Simulation summary

PBEsol run on Ca3PSb (space group #25) finished: wavenumber of the lowest-lying optical phonon at the Brillouin zone centre (negative if imaginary) = 66.04 cm-1
PBE run on Pb5CdO6, two-dimensional structure (remark: doubtful) finished: electron affinity (EA) = 2.27 eV
LDA run on TaZr (space group #123) finished: atomic volume = 19.1 Å³ per atom
PBE run on Pb2ZrTiO6 (space group Fm-3m), at 2.5 GPa (remark: doubtful: it includes the strain energy of another functional's geometry) finished: enthalpy relative to the P4/mmm phase = -19.43 meV/atom